Calculated properties

Compound; Space group; Method; Computed bandgap [eV]
ordered Hf0.2Zr0.8Zn; P4/mmm, tetragonal; DFT-PBEsol; 0.00